First-principles data

formula  system  theory  remark  result
CaF2-type NiSi2  -  optB88-vdW  doubtful  electronic density of states near the Fermi level (within about 0.4 eV) 0.346 states/eV per atom
C15 Al2Ce  Zr-for-Ce substitution, 25% Zr doping  rSCAN  -  electronic density of states near the Fermi level (within about 0.4 eV) 1.415 states/eV per atom; electron spin polarization in an energy window around E_F 55.09 %; total spin moment per cell 3.073 μ_B; highest spin magnetic moment among all atomic sites 0.736 μ_B